[rev-vdW-DF2] CHCHC/Ni(111): shortest interfacial C–Ni bond, adsorbate C to surface Ni = 1.82 Å, maximum C–C bond distance in the adsorbate = 1.44 Å, longest C–H bond in the adsorbed species = 1.11 Å
[r2SCAN on HSE06 geometries] baddeleyite-type HfO2, C_{O}-N_{O} pair, q = +2, S = 1/2, 3-fold and 3-fold coordinated O sites with mean Hf–O distances of 2.08 and 2.08 Å, approximate C1 symmetry: total carbon spin population = 0.41 electrons, total hafnium spin population = 0.23 electrons, total nitrogen spin population = 0.21 electrons, total oxygen spin population = 0.15 electrons
[ωB97M-V//ωB97X-D3(BJ)] gas-phase dissociation MoO2(OEt) → MoO(OEt) + O (remark: not checked against measurements): BDE at 0 K = 6.19 eV
[rev-vdW-DF2 on r2SCAN+rVV10 geometries] hydrogenated silicon nitride glass (SiN:H, H atomic fraction 20%) represented by Si44N62H26, one Ar atom, at the bottleneck found in one amorphous cell, encircled by 7 Si and 7 N atoms, centered 1.72 Å from the closest unperturbed network atom, Ar and H making the closest contact at 2.33 Å (remark: not checked against measurements; the glass is a bond-switching model; bonds of the glass change): overall permeation barrier along the optimal minimum-energy path (MEP) through the glass, referenced to the isolated gas species = 3.11 eV, energy barrier for diffusion along the easiest path through the glass (highest point minus lowest-energy site) = 2.58 eV
[hybrid DFT (HSE06)] SiO2 on Si(001), Si dangling bond (backed by three Si, a model of the Pb1 centre) near the interface, 0.6 Å into the Si from interface 2, total charge 0, reaction: Si-H + NH3 → Si-NH2 + H2 (remark: one path at one site in one model; an end point may not be fully relaxed; more than one step, with one saddle converged; not checked against measurements): energy of the activated complex (ref. charge-neutral passivated site alone and free NH3) = 1.97 eV
[LC-ωPBE-D3(BJ)/SMD//B3LYP-D4] Si-O cleavage by aqueous acetic acid in a Si(OH)F2-OSiH3 cluster representing SiO2, 3 additional explicit water molecules, 1 M etchant, associative pathway, not the lowest path found (remark: this method missed its lab check): largest free energy barrier at 25 °C measured from the reactants or any preceding minimum = 78.2 kJ/mol
[PBE0-D3(BJ)//ωB97X-D3(BJ)] product complex for the gas-phase ligand-exchange reaction NbF5 + Zn(C2H5)2 → Nb(C2H5)F4 + Zn(C2H5)F, S = 0 (remark: not checked against measurements): relative enthalpy ΔH at 298 K (isolated reactants taken as zero) = -58.2 kJ/mol
[DFT (r2SCAN)] Sb substituting for Si at the coincidence interface of tetragonal MoSi2(110) with β-Si3N4(0001), substituting for Si 1.0 Å from the interface plane, one solute atom per 0.53 nm², matched at 3:1 surface cells, rotated by 29.9°, Si3N4 strained by 3.1% and 2.8% (remark: not checked against measurements; an idealized interface, with no sites tried inside the Si3N4): solute binding energy relative to a substitutional site in bulk MoSi2, negative if bound = -0.65 eV
[DFT (PBEsol)] bare Ru(0001), band of the symmetric C-H stretch of CH3 bonded to O (one mode per cell) at the reacting site before the step OMe* + H* → MeOH (earlier: MeOH dissociates at a bond to H), 1.0 nm² cell: average interatomic distance in the bonds that stretch = 1.103 Å
[scalar-relativistic Hartree-Fock] neutral Si atom interacting with a neutral In atom in vacuum, lowest potential curve found, separated-atom asymptote set to zero (remark: not checked against measurements): interaction energy at a separation of 2 Å = 1.329 eV, interaction energy at a separation of 2.2 Å = -0.396 eV
[rev-vdW-DF2] adlayer of TiCp on Si-terminated C49-TiSi2(021) (axes a < c < b), slab cell with a surface area of 1.36 nm² (remark: not checked against measurements; at best metastable in rev-vdW-DF2; a forced packing, past saturation): mean reaction energy per adsorbate for forming the adlayer from Ti(s), CH4(g) and H2(g), at 5.2 nm⁻² = 4.52 eV
[r2SCAN-D4//ωB97X-D3(BJ)] gas-phase silylation reaction WCl5 + SiHCl3 → W(SiCl3)Cl4 + HCl (remark: not checked against measurements; strong spin-orbit coupling is left out): ΔH of reaction at 298 K = 86.9 kJ/mol
[LAK + Landauer transport] S-for-Ni substitution at the (011) twin boundary of MnP-structure NiSi, segregant areal density 3.01 nm^-2 (remark: the same calculation in r2SCAN missed its lab check on pure metals' clean boundaries; the solute changed the boundary's structure; may not be converged): additional specific resistance due to the solute = 0.77 fΩ m², resistance–area product (RA) = 2.66 fΩ m², mean electron reflection probability = 59.8 %, Landauer conductance per unit area = 0.2249 ×10¹⁵ S/m²
[optB88-vdW//rev-vdW-DF2] reaction Ni(cyclo[CCHCHCHCH])(Cp)* → Ni(Cp)* + cyclo[CCHCHCHCH]* on Al/Ni-terminated NiAl(110) (remark: this method puts whole depositions too far uphill): energy of reaction with all species adsorbed separately = -0.18 eV
[RPA+rSE@PBEsol//r2SCAN+rVV10] NH3 adsorbed on bare α-Al2O3(0001), coverage 0.73 per nm², intact: adsorption energy E_ads (negative = exothermic) = -1.77 eV
[hybrid DFT (HSE06)] BN (F-43m), C_{N} center, charge 0, spin 1/2, about C3v symmetry, nucleus: N with 4 B at 1.56 to 1.59 Å, 2.5 Å from the atom with the most spin, mean of 3 alike: ¹⁴N HFC principal value A_ii (lowest in magnitude) = 3.49 MHz, intermediate-magnitude principal value of the ¹⁴N hyperfine tensor = 3.54 MHz, largest-magnitude principal value of the ¹⁴N hyperfine tensor = 13.1 MHz, core polarisation term of the ¹⁴N isotropic HFCC = -3.05 MHz
[HSE06 on r2SCAN geometries] InGaZnO4 (amorphous, low density, 5.24 g/cm³), O atom (neighbours Ga at 1.82 Å (which has 3 O), In at 2.09 Å (5 O), In at 2.14 Å (5 O); 3.21 Å from the defect) at an O vacancy holding one H (charge 0; as H on metal; the missing O was bonded to 1 Ga and 2 Zn; nearest metals Ga at 1.7 Å, Zn at 1.8 Å, Zn at 1.8 Å, In at 3.1 Å and Zn at 3.5 Å) (remark: not checked against measurements; a learned potential made the glass; it may ionize in a larger cell; this form is never the stable one in HSE06): ¹⁷O a_iso = -37.2 MHz, principal value of A(¹⁷O) with the smallest magnitude = -29.6 MHz, ¹⁷O hyperfine tensor eigenvalue of second-largest magnitude = -30.1 MHz, ¹⁷O hyperfine coupling A_zz (largest-magnitude principal value) = -52.0 MHz
[detailed balance with unit sticking on RPBE//rev-vdW-DF2] Si2H6 on the Si-terminated (110) surface of Mo3Si (remark: the same calculation in rev-vdW-DF2 missed its lab check on binding energies; an adsorbate has partly split): log10 k_des (s⁻¹) at 200 °C = 9.5, log10 k_des (s⁻¹) at 300 °C = 10.9, log10 k_des (s⁻¹) at 400 °C = 11.9
[r2SCAN+rVV10] a shorted capacitor of wurtzite Al0.75Sc0.25N (0001) between C-ended TaC(111) electrodes, 8 cation planes thick, ordered alloy with zigzag chains of the rarer cation, rock-salt TaC strained to fit the film, abrupt single-domain model, at the interface that the polarization points toward (remark: not checked against measurements): interlayer spacing between the last cation layer of the film and the first electrode layer = 2.08 Å, intralayer buckling of the electrode's 1st layer = 0.09 Å, areal charge density σ of the nearer electrode half from Bader analysis = -6.07 e/nm², Bader atomic charge averaged over the film's outermost N atoms = -2.24 e, z(outermost N) − z(outermost cations) in the film (z pointing outward) = -0.52 Å
[r2SCAN+rVV10] Si(nPr)(OMe)3 adsorbed on bare TiN(100), molecularly adsorbed at 0.56 per nm² (remark: this method missed its lab check): adsorption energy E_ads (negative = exothermic) = -2.28 eV
[hybrid DFT (HSE06)] Ge2Ru2Sr (I4/mmm), r2SCAN lattice parameters and atomic positions: mean Fermi velocity v_F = 4.99 ×10⁵ m/s
[r2SCAN+rVV10 on r2SCAN geometries] one extra Cu atom in organosilicate glass (SiCOH) with a 1:1 methyl:Si ratio, average of the lowest-energy sites of the cells (remark: not checked against measurements; the glass is a bond-switching model; inside a band): (2+/+) level relative to the valence band maximum = -0.32 eV
[hybrid DFT (HSE06)] wurtzite BeO (P63mc), F_{O} center, charge state +1: d(F–Be) for the 3 closest Be atoms = 1.79 Å, radial force constant k_r between F and each of its 3 nearest Be neighbours = -1.0 eV/Å², interatomic distance r(F–Be) to the 4th closest Be atom = 1.88 Å, bond-stretching force constant k between F and its 4th closest Be atom = -2.2 eV/Å²
[dielectric-dependent range-separated hybrid r2SCAN] Re on S's site in free-standing monolayer 2H-MoS2 (remark: a charge is only barely stable): lowest-energy charge state for a mid-gap Fermi level = 0.00 e, most positive stable charge state = 1 e, lowest thermodynamically stable charge state = -1 e
[scalar-relativistic PBE0] an isolated pair of neutral Mg and Ta atoms, lowest electronic state found, classical scattering by the repulsive part of the potential, by centre-of-mass energy (remark: not checked against measurements): transport cross section at 100 eV = 3.83 Å², transport cross section at 300 eV = 2.23 Å², transport cross section at 1000 eV = 1.14 Å², transport cross section at 3000 eV = 0.572 Å²
[DFT (PBEsol)] wurtzite Al0.67Sc0.33N doped with 16.7% La on the cation sites, (0001) film, +1% epitaxial strain, one Al24Sc16La8N48 SQS supercell, single-domain state (remark: not checked against measurements): elastic stiffness coefficient c11 (Voigt notation) = 197 GPa, elastic stiffness coefficient c12 (Voigt notation) = 121 GPa, elastic stiffness coefficient c13 (Voigt notation) = 111 GPa, elastic stiffness coefficient c33 (Voigt notation) = 169 GPa, elastic stiffness coefficient c44 (Voigt notation) = 73 GPa
[HSE06 on r2SCAN geometries] Ga2O3 in the amorphous phase, Ga atom (bonded to 6 O; 2.50 Å from the defect) at interstitial H (charge +1; as a hydroxyl; nearest metals Ga at 2.4 Å, Ga at 2.5 Å, Ga at 2.6 Å, Ga at 2.6 Å and Ga at 2.7 Å) (remark: such values missed their lab check; a learned potential made the glass): C_Q (e²qQ/h) of ⁷¹Ga = 9.2 MHz
[hybrid DFT (HSE06)] TaN(001)/a-SiO2/TaN(001) MIM stack with an additional O areal density of 4.0 nm⁻² (remark: one small model of the interface): areal density of electrons transferred to the electrode (Bader) = -4.99 per nm²
[rev-vdW-DF2] Mo(PF2)2(PF3)3 adsorbed on Mo(110) (remark: a bond is so stretched that an adsorbate may be little more than its pieces; some starts fell apart, so it may be short-lived): shortest Mo(adsorbate)–Mo(surface) bond length = 2.66 Å, shortest interfacial F–Mo bond, adsorbate F to surface Mo = 2.25 Å, shortest interfacial P–Mo bond, adsorbate P to surface Mo = 2.32 Å, longest F–P bond in the adsorbed species = 1.74 Å, longest Mo–P bond in the adsorbed species = 2.45 Å
[B2GP-PLYP-D3(BJ)//ωB97X-D3(BJ)] gas-phase ion-pair formation e⁻ + BuPO3H2 → CH3CH2CH2CH2P(O)OH⁺ + OH⁻ + e⁻, parent molecule: butylphosphonic acid (remark: not checked against measurements): 0 K thermochemical threshold energy = 10.39 eV
[DFT (r2SCAN)] amorphous Al2O3 sandwiched between Mo(110) electrodes, with extra oxygen at an areal density of 6.2 atoms/nm², interface ID: 2 (remark: one small model of the interface; the same calculation in HSE06 failed its lab check on electron barriers): metal/oxide valence band offset, E_F − E_V(oxide) = 2.98 eV
[RPBE//r2SCAN+rVV10] hydroxylated α-cristobalite SiO2(101) with 4.9 single silanols per nm², reaction O-Zr(C5H5)(NMe2)2* + H2O → O-Zr(C5H5)(NMe2)(OH)* + HNMe2 (co-reactant's ligand exchange; following O-H* + ZrCp(NMe2)3 → O-Zr(C5H5)(NMe2)2* + HNMe2; the grafted Zr is bonded to one O of the surface), in-plane supercell area 1.63 nm² (remark: r2SCAN+rVV10 missed its lab check on barriers; a barrierless path may exist): forward reaction barrier from the adsorbed state = 0.65 eV, apparent barrier referenced to separated reactants = 0.37 eV, reverse barrier from the adsorbed products = 0.67 eV, E_a,overall incl. desorption (largest energy increase from any state to a later one) = 0.65 eV